First-principles data

| crystal | system | method | remark | log10(equilibrium coverage) of the molecularly adsorbed species at 250 °C, as a fraction of sites and with reactions neglected |
|---|---|---|---|---|
| clean W(110) | pentakis(dimethylamido)tantalum adsorbed on a full inhibitor layer of butanethiol (bound by BuSH → C4H9* + S* + ½ H2; 2.7 per nm²), A = 1.48 nm², P = 10 Pa | transition-state theory on rev-vdW-DF2//r2SCAN+rVV10 | not checked against measurements; with estimated vibrations | -8.8 |